First-principles data

compound; symmetry; system; theory; theoretical electronic band gap [eV]
Ga₂Zn₃CdAg₂S₈; P1, #1; +1.5% uniaxial strain along [010]; HSEsol; 2.5